{"compound": "HgLiPS4", "space_group": "I-4", "method": "r²SCAN", "volume per atom [A^3/atom]": 24}
{"compound": "Co2Cr3N", "space_group": "P4_132", "method": "r²SCAN", "volume per atom [A^3/atom]": 11}
{"compound": "UCe2Li6N6", "space_group": "P-31m", "method": "r²SCAN", "volume per atom [A^3/atom]": 12}
{"compound": "AlGa6Pd", "space_group": "C2/m", "method": "r²SCAN", "volume per atom [A^3/atom]": 18}